Computed values

Task: estimate the r2SCAN+rVV10 result for the reaction O-H* + HfCpCl3 → O-Hf(C5H5)Cl2* + HCl (HfCpCl3 = trichloro(cyclopentadienyl)hafnium) at a full inhibitor layer of acetylacetone (enol) (bound by Hacac + OH* → C5H7O2* + H2O; 3.3 per nm²) on amorphous HfO<sub>2</sub> with 6.7 OH/nm² (1.19 nm² periodic slab model) (remark: not checked against measurements; a surface atom is drawn up, over an unknown barrier; one patch of a glass that a learned potential made).
Answer: reaction energy (from the separated reactants to the separated products) 1.76 eV